Calculated properties

Compound	Symmetry	Case	Functional	Remark	S at carrier concentration 1e+18 cm⁻³ and T = 900 K [μV/K]	S at carrier concentration 1e+19 cm⁻³ and T = 900 K [μV/K]	S at carrier concentration 1e+20 cm⁻³ and T = 900 K [μV/K]	S at carrier concentration 1e+21 cm⁻³ and T = 900 K [μV/K]
tetragonal BaO2	I4/mmm, tetragonal	positive charge carriers (holes)	HSE06 + spin-orbit coupling	-	901	703	505	310
BeCdS2	I-42d, tetragonal	positive charge carriers (holes)	HSE06 + spin-orbit coupling	-	749	551	356	177
Ag2GeIn2Se6	Cc, monoclinic	positive charge carriers (holes)	r2SCAN + spin-orbit coupling	The undoped crystal's own electrons and holes change the coefficient by 10 μV/K or more up to 10¹⁹ per cm³ at 900 K, and the second set's often at heavier doping and lower temperature too. Those values, of which some even have their sign reversed, hang on the gap, and on giving electrons and holes the same relaxation time. r2SCAN usually makes a gap too narrow. HSE06 gives these bands a gap of 1.34 eV	-58	505	335	163
Al2BiInS6	C2/c, monoclinic	n-type carriers	HSE06 + spin-orbit coupling	-	-679	-481	-285	-103